DFT results

Task: estimate the r2SCAN result for a tetragonal Mo<sub>3</sub>VNa<sub>2</sub>K<sub>2</sub>O<sub>12</sub>(100) slab (P4mm, No. 99).
Answer: surface energy per unit area 1.0 J m⁻²

Q: What does r2SCAN give for a cubic Mn<sub>3</sub>BSb(100) slab (Pm-3m, No. 221)?
A: The surface energy per unit area is 1.1 J m⁻².

Task: estimate the r2SCAN result for a rhombohedral NbRuLi<sub>2</sub>O<sub>6</sub>(01-15) slab (R-3, No. 148).
Answer: surface energy per unit area 0.9 J m⁻²

Task: estimate the PBEsol result for a cubic Tc<sub>3</sub>Re(210) slab (Pm-3n, No. 223).
Answer: surface energy per unit area 3.2 J m⁻²

Task: estimate the r2SCAN+rVV10 result for a monoclinic Mg<sub>8</sub>Bi<sub>2</sub>Te<sub>5</sub>(100) slab (C2, No. 5).
Answer: surface energy per unit area 0.5 J m⁻²

Q: What does r2SCAN give for an orthorhombic CuRh<sub>5</sub>Y<sub>6</sub>(010) slab (Cmmm, No. 65)?
A: The surface energy per unit area is 1.3 J m⁻².

Task: estimate the r2SCAN result for a rhombohedral WVLaKO<sub>6</sub>(10-14) slab (R-3, No. 148).
Answer: surface energy per unit area 1.2 J m⁻²

Q: What does r2SCAN+U give for a monoclinic Ni<sub>3</sub>Cu<sub>2</sub>O<sub>5</sub>(101) slab (C2/m, No. 12)?
A: The surface energy per unit area is 0.8 J m⁻².